Computed values

aqueous-phase Si–N bond breaking by HF in silicon nitride modeled by the Si(NH2)3-NH2 cluster, 6 additional explicit water molecules, 1 M etchant, associative mechanism | PBE0-D3(BJ)/SMD//B3LYP-D4 (remark: this method missed its lab check; the change with temperature is unreliable; ωB97M-V's Si-N barriers are far below those from measured etch rates) | log10 of the per-bond transition state theory rate in s⁻¹ at 80 °C in 1 M etchant: 8.5
monolayer of MoS2, one impact of a neutral 25 eV Ne atom, incident along the normal, aimed at a point 0.1 Å from the highest Mo atom, on a line that passes 1.77 Å from S at the top and 1.80 Å from S at the top, slab at 0 K, depths below the host's highest atom, negative above it | r²SCAN molecular dynamics (remark: one trajectory, not a mean) | kinetic energy of the projectile at t = 0.8 fs: 25.01 eV | kinetic energy of the projectile at t = 5 fs: 24.76 eV | kinetic energy of the projectile at t = 9.3 fs: 23.29 eV | kinetic energy of the projectile at t = 13.8 fs: 18.57 eV | kinetic energy of the projectile at t = 19.2 fs: 9.96 eV | kinetic energy of the projectile at t = 24.5 fs: 0.08 eV